Computed values

According to DFT (PBEsol), the (110) face of MgYHgTl (space group F$\bar{4}$3m, cubic) (15.3 Å thin film) has a mean distance to the nearest neighbour of 3.074 Å, a distance between the film's outermost nuclei of 13.49 Å and a shortest distance between two atoms of 3.000 Å.

According to DFT (r2SCAN), the (010) face of Ta$_2$NiGe (space group P2$_1$/m, monoclinic) (7.2 Å thin film) has a mean distance to the nearest neighbour of 2.431 Å, a distance between the film's outermost nuclei of 6.032 Å and a shortest distance between two atoms of 2.286 Å.